Computed values

tetragonal CuAlSnS4 [I-4]
functional: DFT (r2SCAN)
direction-averaged hole mass mh (harmonic mean): 0.665 m_0

tetragonal SrTaNO2 [I4cm]
functional: MGGAC
direction-averaged hole mass mh (harmonic mean): 0.524 m_0

trigonal LiAlTe2 [P-3m1]
functional: DFT (r2SCAN)
direction-averaged hole mass mh (harmonic mean): 0.356 m_0

cubic Cs2LiAlCl6 [Fm-3m]
functional: hybrid DFT (HSE06)
remark: doubtful
direction-averaged hole mass mh (harmonic mean): 1.526 m_0